Compound & System & Theory & Remark & Highest Γ-point phonon frequency [1/cm] \\
\hline
MoSSe & two-dimensional (2D) nanosheet, ε$_{biax}$ = +3% in plane & PBEsol & without LO-TO splitting & 429 \\